LAK on r2SCAN geometries predicts that an O atom (neighbours Zn at 1.89 Å (which has 4 O), Zn at 2.03 Å (4 O), Zn at 2.04 Å (3 O), In at 2.45 Å (6 O); 2.59 Å from the defect) at an O vacancy (charge 0; the missing O was bonded to 1 In and 3 Zn; nearest metals Zn at 1.6 Å, Zn at 1.8 Å, In at 1.9 Å, Zn at 2.5 Å and Ga at 3.3 Å) in amorphous InGaZnO4 (remark: such values missed their lab check; a learned potential made the glass) has a C_Q (e²qQ/h) of ¹⁷O of -1.94 MHz and an asymmetry η_Q of the quadrupole coupling tensor of 0.79.